Calculations on a N$_\text{Ge}$ center in germanium with HSE06 hybrid DFT (remark: an unsure finite-size correction; spin-orbit coupling matters here, and is left out; may be too deep; a less sure level; this method missed its lab check) yield an ε(0/-1) − E$_v$ of 0.27 eV and an E$_c$ − ε(0/-1) of 0.49 eV.
Calculations on a substitutional vanadium impurity at the Zr site in monoclinic zirconium oxide with r²SCAN with HSE06 band edges (remark: less sure for a partly filled d or f shell; the host's gap may be too narrow; this method missed its lab check) yield an ε(+1/0) − E$_v$ of 2.13 eV, an E$_c$ − ε(+1/0) of 3.07 eV, an ε(0/-1) − E$_v$ of 2.75 eV, an E$_c$ − ε(0/-1) of 2.45 eV, an ε(-1/-2) − E$_v$ of 4.50 eV and an E$_c$ − ε(-1/-2) of 0.70 eV.
With HISS, we obtain for a Ru$_\text{Al}$ center in aluminum nitride (μ$_{tot}$(q = +1) = 0 μB, μ$_{tot}$(q = 0) = 1 μB) (remark: this method missed its lab check) an ε(+1/0) − E$_v$ of 3.05 eV and an E$_c$ − ε(+1/0) of 3.56 eV.
With r²SCAN with HSE06 band edges + a polaron self-interaction correction, we obtain for an In$_\text{Zr}$ center in ordered Hf$_{0.5}$Zr$_{0.5}$O$_2$ [#4] (alloy with ordered site occupancies) (remark: a charge may not be stable; the host's gap may be too narrow; the carriers probably lie mostly on the host's atoms; this method missed its lab check) an ε(0/-1) − E$_v$ of 0.84 eV and an E$_c$ − ε(0/-1) of 4.86 eV.
Calculations on a Ga$_\text{C}$ center in 4H-silicon carbide [#186] (Wyckoff 2b site, 4-fold coordinated by Si, mean neighbour distance 1.88 Å) with G₀W₀@r²SCAN + r²SCAN relaxation energies (remark: the host's gap may be too narrow; not converged with the cell's size; not checked against measurements) yield an ε(0/-1) − E$_v$ of 1.79 eV. In experiments on SiC (4H, P63mc), the defect level above the valence band is 250 meV (for Ga, acceptor, photoluminescence).
With r²SCAN+rVV10, we obtain for Se substitutional at the S site of freestanding single-layer 1T-HfS$_2$ (remark: such values missed their lab check) an ε(+2/0) − E$_v$ of -0.55 eV, an E$_c$ − ε(+2/0) of 2.17 eV and a (+2/0) transition level referenced to vacuum of -7.25 eV.
Calculations on Te on S's site in free-standing monolayer 1T-PtS2 with rev-vdW-DF2 (remark: such values missed their lab check) yield an ε(+1/0) − E$_v$ of -0.32 eV, an E$_c$ − ε(+1/0) of 2.08 eV and a (+1/0) transition level referenced to vacuum of -6.88 eV.
Calculations on N_O in amorphous In-Zn oxide (In:Zn = 1:5) (O site originally coordinated by four Zn atoms at 1.94, 1.94, 2.03 and 2.14 Å) with HSE06 (relaxed in HSE06) (remark: a learned potential made the glass; not checked against measurements, and a related check on crystals missed; one site in one model) yield an ε(+1/-1) − E$_v$ of 1.36 eV.
Calculations on a Pt$_\text{i}$ center in α-quartz silicon dioxide with G₀W₀@r²SCAN + r²SCAN relaxation energies (remark: a lower state may be missing; spin-orbit coupling matters here, and is left out; less sure for a partly filled d or f shell; an unsure finite-size correction; the host's gap may be too narrow; not converged with the cell's size; not checked against measurements) yield an ε(+2/+1) − E$_v$ of 2.38 eV.
With DD-r²SCAN, we obtain for a Ru$_\text{i}$ center in gallium(III) arsenide (charge-state-specific ground-state geometry) an ε(+2/+1) − E$_v$ of 0.22 eV, a pressure coefficient of the energy separation from the VBM up to the (+2/+1) level of 2 meV/GPa and a d[E$_C$ − ε(+2/+1)]/dP of 112 meV/GPa.
With PBEsol on r²SCAN geometries, we obtain for an interstitial Mo impurity in carbon-doped silicon oxide (SiCOH) with 2 CH3 per 3 Si (cell average, taking the minimum-energy configuration from each cell) (remark: not checked against measurements; the glass is a bond-switching model) an ε(+2/+1) − E$_v$ of 1.49 eV and an ε(+1/0) − E$_v$ of 3.33 eV.
Calculations on a Fe$_\text{Al}$ center in α-aluminium oxide [#167] with HSE06 hybrid DFT (remark: less sure for a partly filled d or f shell; the host's gap may be too narrow; this method missed its lab check) yield an ε(-1/-2) − E$_v$ of 7.53 eV and an E$_c$ − ε(-1/-2) of 0.58 eV.
With HSE06 hybrid DFT, we obtain for a Hg$_\text{Ga}$ center in gallium(III) nitride (remark: a charge may not be stable; the host's gap may be too narrow; not checked against measurements) an ε(+1/0) − E$_v$ of 0.19 eV, an E$_c$ − ε(+1/0) of 3.02 eV, an ε(0/-1) − E$_v$ of 0.69 eV and an E$_c$ − ε(0/-1) of 2.52 eV. As measured, GaN (P63mc) has a defect level above the valence band of 0.41 eV (for Hg, acceptor). As measured, GaN (wurtzite, P63mc) has a defect level above the valence band of 0.41 eV (for Hg, acceptor, Ga site, first of two levels).
Calculations on Ti on W's site beside O on Se's site in free-standing monolayer 2H-WSe2 with r²SCAN+rVV10 (remark: depends on the cell's size; such values missed their lab check) yield an ε(+1/0) − E$_v$ of -0.22 eV, an E$_c$ − ε(+1/0) of 1.92 eV and a (+1/0) transition level referenced to vacuum of -5.56 eV.
Calculations on an Ag$_\text{Si}$ center in β-silicon nitride (μ$_{tot}$(q = -1) = 2 μB, μ$_{tot}$(q = -2) = 1 μB) with HSE06 hybrid DFT yield an ε(-1/-2) − E$_v$ of 1.89 eV and an E$_c$ − ε(-1/-2) of 3.88 eV.
Calculations on an Y$_\text{Hf}$ center in hafnium dioxide [#29] (μ$_{tot}$(q = 0) = 1 μB, μ$_{tot}$(q = -1) = 0 μB) with DD-r²SCAN (remark: the same atoms are lower as another defect; the host itself traps this carrier about as well) yield an ε(0/-1) − E$_v$ of 1.00 eV and an E$_c$ − ε(0/-1) of 5.88 eV.
With PBEsol on r²SCAN geometries, we obtain for one excess Bi atom in organosilicate low-k dielectric (SiCOH) with 1/4 of bridges as CH$_2$ (cell average, taking the minimum-energy configuration from each cell) (remark: not checked against measurements; the glass is a bond-switching model; inside a band) an ε(+3/+2) − E$_v$ of -0.59 eV.
With HSE06 hybrid DFT, we obtain for an Y$_\text{Ge}$ center in zinc-blende Ge$_{0.5}$Si$_{0.5}$ [#216] (remark: not converged with the cell's size; a charge may not be stable; not checked against measurements) an ε(+1/0) − E$_v$ of 0.17 eV, an E$_c$ − ε(+1/0) of 0.92 eV, an ε(0/-1) − E$_v$ of 0.23 eV and an E$_c$ − ε(0/-1) of 0.86 eV.
Calculations on a K$_\text{i}$ center in indium(III) arsenide with DD-RSH-CAM + a hydrogenic model with r²SCAN's band mass (remark: a lower state may be missing; spin-orbit coupling matters here, and is left out; this method missed its lab check) yield an ε(+1/0) − E$_v$ of 0.53 eV and an E$_c$ − ε(+1/0) of 0.00 eV.
With DD-RSH-CAM, we obtain for a Zn$_\text{Ga}$ center in CuAu-I Ga$_{0.5}$Al$_{0.5}$As (alloy with ordered site occupancies) (remark: may be too deep; this method missed its lab check) an ε(0/-1) − E$_v$ of 0.30 eV and an E$_c$ − ε(0/-1) of 1.74 eV.
With DD-RSH-CAM, we obtain for interstitial Cu in alpha-TeO2 [P41212] (remark: a lower state may be missing; less sure for a partly filled d or f shell; the host's gap may be too wide; this method missed its lab check) an ε(+2/+1) − E$_v$ of 2.77 eV, an E$_c$ − ε(+2/+1) of 2.16 eV, an ε(+1/-1) − E$_v$ of 3.33 eV and an E$_c$ − ε(+1/-1) of 1.60 eV.
With PBEsol on r²SCAN geometries, we obtain for an interstitial Mg atom in densified a-SiO$_2$ (cell average, taking the minimum-energy configuration from each cell) (remark: not checked against measurements; the glass is a bond-switching model) an ε(+2/0) − E$_v$ of 3.32 eV.
Calculations on substrate-free 1L 2H-WS$_2$ containing an intralayer Si interstitial with r²SCAN+rVV10+SOC (remark: the same atoms are lower as another defect; such values missed their lab check) yield an ε(+1/0) − E$_v$ of 0.09 eV, an E$_c$ − ε(+1/0) of 1.62 eV, a (+1/0) transition level referenced to vacuum of -5.63 eV, an ε(0/-1) − E$_v$ of 1.79 eV, an E$_c$ − ε(0/-1) of -0.08 eV and a (0/-1) transition level referenced to vacuum of -3.94 eV.
With DD-r²SCAN, we obtain for a nearest-neighbor Zn$_\text{Ga}$–Hf$_\text{In}$ pair in IGZO [#10] (ordered cation sublattice, most stable configuration taken separately for each charge state) (remark: not checked against measurements) an ε(+1/0) − E$_v$ of 1.03 eV, a pressure coefficient of the energy separation from the VBM up to the (+1/0) level of -15 meV/GPa and a d[E$_C$ − ε(+1/0)]/dP of 38 meV/GPa.
Calculations on Zr on Mo's site in 3R-MoS2 [R3m] with G₀W₀@r²SCAN + r²SCAN+rVV10 relaxation energies (remark: less sure for a partly filled d or f shell; not converged with the cell's size; not checked against measurements) yield an ε(-1/-2) − E$_v$ of 0.68 eV.
Calculations on a Se$_\text{Si}$ center in silicon with G₀W₀@r²SCAN + r²SCAN relaxation energies (remark: not converged with the cell's size; not checked against measurements) yield an ε(+2/+1) − E$_v$ of 0.56 eV and an ε(+1/0) − E$_v$ of 1.03 eV. When Si (Fd-3m) is measured, the defect level below the conduction band is 306.6 meV (for Se, double donor, first donor level (0/+), optical, optical absorption) and the defect level below the conduction band is 306.7 meV (for Se, donor, optical ionisation energy).
Calculations on an As$_\text{Ta}$ center in B-tantalum(V) oxide with DD-RSH-CAM (remark: the carriers may be the host's own; a charge may not be stable) yield an ε(+2/+1) − E$_v$ of 1.16 eV and an E$_c$ − ε(+2/+1) of 4.50 eV.
Calculations on a Cr$_\text{In}$ center in ordered In$_{0.75}$Al$_{0.25}$As [#215] (alloy with ordered site occupancies) with HSE06 hybrid DFT (remark: spin-orbit coupling matters here, and is left out; less sure for a partly filled d or f shell; a charge may not be stable; this method missed its lab check) yield an ε(+1/0) − E$_v$ of 0.04 eV and an E$_c$ − ε(+1/0) of 1.00 eV.
With DD-RSH-CAM, we obtain for a Sr$_\text{Si}$ center in sinoite (disilicon dinitride oxide) (remark: a charge may not be stable; the host's gap may be too wide) an ε(+4/+3) − E$_v$ of 0.14 eV, an E$_c$ − ε(+4/+3) of 7.97 eV, an ε(-1/-2) − E$_v$ of 4.00 eV and an E$_c$ − ε(-1/-2) of 4.11 eV.
Calculations on an extra barium atom in organosilicate glass (SiCOH) in which every Si bears one methyl group (cell average, taking the minimum-energy configuration from each cell) with PBEsol on r²SCAN geometries (remark: not checked against measurements; the glass is a bond-switching model) yield an ε(+2/0) − E$_v$ of 3.21 eV.
Calculations on Sc on Ti's site in rutile TiO2 [P42/mnm] with DD-RSH-CAM (remark: less sure for a partly filled d or f shell; this method missed its lab check) yield an ε(+1/-1) − E$_v$ of 0.66 eV and an E$_c$ − ε(+1/-1) of 3.42 eV.
With r²SCAN+rVV10 with HSE06 band edges, we obtain for a B$_\text{i}$ center in wurtzite cadmium selenide [#186] (remark: a lower state may be missing; spin-orbit coupling matters here, and is left out) an ε(+3/+1) − E$_v$ of 0.93 eV, an E$_c$ − ε(+3/+1) of 0.66 eV, an ε(+1/0) − E$_v$ of 1.51 eV and an E$_c$ − ε(+1/0) of 0.07 eV.